Computed values

Calculations on a neutral S vacancy (next to 3 Sb) in Bi3SbS3Te3 (Cm) (30-atom cell) with HSE06+D3(BJ) (remark: doubtful) yield a calculated largest eigenvalue gap in the neighborhood of the Fermi level of 0.461 eV.